According to r2SCAN, a sheet of Sn2Ge2P2IBr (remark: doubtful) has an electron affinity (EA) of 4.2 eV. According to HSEsol, a 2D form of Sb2 Te3 (-3% equibiaxial in-plane strain) has an electron affinity (EA) of 3.9 eV. At the PBE level, a 2D form of O4 S1 Sn1 shows an electron affinity (EA) of 3.6 eV. At the PBE level, a sheet of Sb2SeTe2 (+3% uniaxial strain along a shortest lattice vector, other dimensions held) shows an electron affinity (EA) of 4.7 eV. At the PBEsol level, a 2D form of Bi2 Ge1 Te4 (+1.5% equibiaxial in-plane strain) (remark: doubtful) shows an electron affinity (EA) of 5.2 eV. At the PBE level, a sheet of BiScTe3 (remark: doubtful) shows an electron affinity (EA) of 3.5 eV. At the PBEsol level, a 2D form of O3 Tl4 (+1% equibiaxial in-plane strain) shows an electron affinity (EA) of 3.6 eV. At the PBE level, a 2D form of Mo3 S5 Te1 (+0.5% equibiaxial in-plane strain) (remark: doubtful) shows an electron affinity (EA) of 3.8 eV. According to PBEsol, a 2D form of B1 N1 (-0.75% equibiaxial in-plane strain) has an electron affinity (EA) of 1.2 eV. At the LDA level, a 2D form of Ge1 Se1 (+2% in-plane uniaxial strain perpendicular to the shortest lattice vector) shows an electron affinity (EA) of 3.7 eV. At the r2SCAN level, a sheet of PbSe (remark: doubtful) shows an electron affinity (EA) of 4.3 eV. According to PBE, a 2D form of Sb2 Sc2 Se3 Te3 (remark: doubtful) has an electron affinity (EA) of 4.7 eV.